First-principles data

Formula & Space group & System & Functional & Remark & Result \\
\hline
amorphous ZrSiO$_{4}$ network & - & reaction Zr-O + H2O → Zr-OH + H-O of one molecule with one Zr-O bond, for one 2.07 Å Zr–O bond chosen for its low-energy transition state, attacked Zr coordinated by 5 O, leaving O by 3 Zr, Zr–O–Zr angles 99° and 155° to that bond & r2SCAN+rVV10 & barely checked against measurements; a learned potential made the glass; other bonds change too; probably about 0.2 eV too low, to judge by coupled cluster on molecules; the search is unsure in glasses with a metal; the attacked bond doesn't fully break & TS energy (relative to the isolated molecule and bare glass) -0.98 eV; E$_{a}$ (from the molecule's lowest state next to the bond) 0.43 eV \\
4H-silicon carbide & - & interstitial iron atom (Fe$_\text{i}$), 4H polytype, charge -1, spin 1/2, about C1 symmetry, nucleus: Si with 4 C at 1.88 to 2.03 Å and 1 Fe at 2.19 Å, 2.19 Å from the atom with the most spin & DD-PBE0 on HSE06 geometries & - & atomic spin population (Voronoi partitioning) 0.004 electrons \\
Ge(100)-(2×1), with one H on each dimer atom & - & reaction Ge-H* + SiH3Me → Ge-SiH2Me* + H2 (SiH3Me = methylsilane), 1.28 nm² cell, gas at 10 Pa & transition-state theory on r2SCAN+rVV10 & this method missed its lab check on sticking probabilities; other bonds change too & log10 of net reaction events per site per second at 150 °C, disregarding competing reactions -17.0; log10 of net reaction events per site per second at 250 °C, disregarding competing reactions -13.6; log10 of net reaction events per site per second at 350 °C, disregarding competing reactions -11.2; log10 of net reaction events per site per second at 450 °C, disregarding competing reactions -9.5 \\
the gas-phase dissociative electron attachment e⁻ + Si(NHtBu)2 → Si(NHtBu)⁻ + NHtBu & - & - & PBE0-D3(BJ)//ωB97X-D3(BJ) & not checked against measurements; a ground state's spin is unsure & thermodynamic threshold energy at 0 K 3.66 eV \\
surface-fluorinated α-Al$_{2}$O$_{3}$(0001), 15.3 F nm⁻² & - & reaction Al* + 3 F* + Hdmae(g) → Al vacancy + AlF2(dmae)(g) + HF(g) (dmae = 2-dimethylaminoethoxide) at a top Al atom (originally bonded to 3 O and 3 F), surface unit cell of 1.37 nm² & HSE06-D3(BJ)//r2SCAN+rVV10 & r2SCAN+rVV10 missed its lab check on which materials etch & overall reaction energy, normalised to the number of atoms removed 3.72 eV \\
low-density a-InGaZnO$_{4}$ (ρ = 4.75 g/cm³) & - & O vacancy holding one H (charge 0; as H on metal; the missing O was bonded to 1 In, 1 Ga and 1 Zn; nearest metals In at 1.8 Å, Zn at 2.0 Å, Ga at 2.3 Å, In at 3.7 Å and Zn at 4.1 Å) & LAK on r2SCAN geometries & not checked against measurements; a learned potential made the glass; this form is never the stable one in HSE06 & rms width of the whole ESR spectrum from In, Ga and H hyperfine coupling 462.6 mT; square root of the second central moment of the full EPR spectrum due to In, Ga and H hyperfine interactions without the nucleus contributing most 24.2 mT; fractional spin participation ratio in a supercell of approximately 170 atoms 0.042 \\
SiI$_{3}$N(CH$_{3}$)$_{2}$ adsorbate on the Si termination of hexagonal MoSi$_{2}$(10-11) & - & - & r2SCAN+rVV10//rev-vdW-DF2 & the same calculation in rev-vdW-DF2 missed its lab check on binding energies & ΔG$_{ads}$ (harmonic approximation, 200 °C, 10 Pa) 0.60 eV; ΔG$_{ads}$ (harmonic approximation, 300 °C, 10 Pa) 0.89 eV; ΔG$_{ads}$ (harmonic approximation, 400 °C, 10 Pa) 1.18 eV \\
gas-phase dissociation InCl2(NMe3) → InCl(NMe3) + Cl & - & - & B2GP-PLYP-D3(BJ)//ωB97X-D3(BJ) & not checked against measurements & dissociation energy at 0 K 2.31 eV \\
tantalum metal & Im-3m & constant hydrostatic P = 4 GPa, tension ∥ [111], other σ$_{ij}$ relaxed, σ and ε referenced to the state under P alone & DFT-r2SCAN & the structure may change to another form before the highest stress; past the first instability in r2SCAN & stiffness of the softest long-wavelength acoustic mode at a tensile strain of 22.5% 15.5 GPa; stiffness of the softest long-wavelength acoustic mode at a tensile strain of 25% 9.9 GPa; stiffness of the softest long-wavelength acoustic mode at a tensile strain of 27.5% 2.9 GPa; stiffness of the softest long-wavelength acoustic mode at a tensile strain of 32.5% -11.6 GPa \\
single Zn atom on unsupported 1H-phase MoS$_{2}$ monolayer with one Mo atom removed & - & at its adsorption site & r2SCAN+rVV10 & - & Bader charge on the Zn atom 0.97 e; Hirshfeld spin moment of Zn 0.05 μB; net magnetic moment (spin) 2 μB; shortest Zn-S distance 2.48 Å; shortest Zn-Mo distance 3.19 Å \\
TiO$_{2}$ in its rutile form & - & film with +2% biaxial strain in the (001) plane, I-4 symmetry, ideal rutile frame with a ≤ b, single-domain state at constant strain and 0 K & DFT (LDA) & the same calculation in r2SCAN+rVV10 missed its lab check; its symmetry isn't settled; undoped rutile TiO2 comes out much too soft & avg. static dielectric constant κ 256; static dielectric constant ε$_{s}$ normal to the film plane 394; static ε$_{r}$ (E ∥ a) 187; total (electronic + ionic) dielectric constant along b 187; c-axis static dielectric constant 394 \\
HZO & P2$_{1}$ & interstitial arsenic atom (As$_\text{i}$), alloy with an ordered atomic arrangement & DD-RSH-CAM & the guest may have taken a host atom's site & distance between As and its nearest neighbor Zr in the -3 charge state 2.48 Å \\
Al$_{7}$BN$_{8}$ & Cm & zirconium substituting for boron (Zr$_\text{B}$), alloy with an ordered atomic arrangement & DFT-HSE06 & less sure for a partly filled d or f shell; the host's gap may be too narrow; this method missed its lab check & (+1/0) charge transition level above the VBM 4.08 eV; (+1/0) charge transition level below the CBM 0.97 eV \\
amorphous In-Ga-Zn-O (In:Ga:Zn = 4:2:3) & - & Zn atom (bonded to 4 O; 3.40 Å from the defect) at an O vacancy holding one H (charge +1; as H on metal; the missing O was bonded to 2 In and 2 Zn; nearest metals Zn at 1.8 Å, Zn at 1.9 Å, In at 2.0 Å, In at 2.6 Å and In at 3.7 Å) & DFT-r2SCAN & not checked against measurements; a learned potential made the glass; without the cell's charged background, about 0.2 eV higher per unit of positive charge; with the core hole its sign may differ & initial-state zinc 1s core-electron binding energy minus its mean value in the film without defects -0.08 eV; initial-state Zn 1s core-level binding energy shift relative to the same atom in the defect-free structure 0.08 eV \\
clean monoclinic ZrO$_{2}$(-111) slab & - & surface O atom (bonded to 3 Zr, and to C of the adsorbate; 0.3 Å below the adsorbate-free surface's top heavy atom) beside intact adsorbed HCOOH, at a coverage of 0.75/nm² & PBEsol ΔSCF on r2SCAN+rVV10 geometries & its lab check passed, but had no case like this; at best metastable, as a reacted form is lower & O 1s XPS binding energy referred to the vacuum level of the surface before adsorption and calibrated to a single measured peak 536.89 eV; ΔE$_{B}$(O 1s) relative to the substrate line 1.55 eV \\
a single Fe adatom on bare TiN(111), ending in Ti & - & - & RPBE & the same calculation in r2SCAN+rVV10 missed its lab check on metal adatoms; functionals disagree on its spin; the slab's magnetism may be an artefact & adatom adsorption energy E$_{ads}$ (gas-phase atom as zero, negative if bound) -3.622 eV \\